1. Li2Ca2SbAs (space group Pmm2): MACE-MPA-0 (machine-learned potential) enthalpy of formation -0.86 eV/atom
2. HfZrS4 (space group I-4m2), at 5 GPa: MACE-MPA-0 (machine-learned potential) atomic volume 21.4 A^3/atom
3. NiCu3 (space group I4/mmm): EAM (force field) atomic volume 11.6 A^3/atom
4. W3MoFe8 (space group P3m1), +2% biaxial strain in the (10-10) plane, other dimensions held: PBE (remark: doubtful) DOS within ~0.4 eV of EF 1.138 states/eV per atom, spin polarisation in the vicinity of the Fermi level 9.53 %, maximum local spin moment 1.595 Bohr magnetons, E_strain 15.94 meV atom⁻¹, mean in-plane normal stress in the tension-positive convention 10.18 GPa
5. HfTiSbP (space group P-3m1), P3m1 order with 10% unlike pairs: PBE ρ 8.094 g cm⁻³, ⟨dNN⟩ 2.598 Å
6. V3CrO8 (space group Cmmm), +0.5% biaxial strain in the (001) plane: MACE-MPA-0 (machine-learned potential) atomic volume 10.3 A^3/atom
7. Sn4S7Se (space group R3m): PET-MAD-S 1.6 (machine-learned potential) enthalpy of formation -0.51 eV/atom
8. HfZr2Al (space group Fm-3m), on the lattice of HfZr2Ga: PBE DOS within ~0.2 eV of EF 1.369 states/eV per atom, average vF 2.584 10⁵ m/s
9. MgScSe2I (space group I-4m2), at 4.5 GPa: r2SCAN (remark: without LO-TO splitting) ω_max(Γ) 330 1/cm
10. Ni2AsBr (space group P-4m2): WC theoretical bandgap 0.00 eV
11. GePb2C2 (space group R3m): LDA (remark: doubtful: it includes the strain energy of another functional's geometry) enthalpy of formation 1.12 eV/atom
12. B2PN (space group P-4m2), -0.8% biaxial strain in the (001) plane: GFN1-xTB (tight binding) lowest optical phonon frequency at Γ (imaginary shown as negative) 388.3 1/cm